First-principles data

PBEsol+D3(BJ) predicts that Al5PAs3Sb (space group C2, monoclinic) (ordering with C2 symmetry, 50% of pairs unlike) has an E_rel (reference: Imm2 ordering, 20% unlike pairs) of -3.180 meV per atom.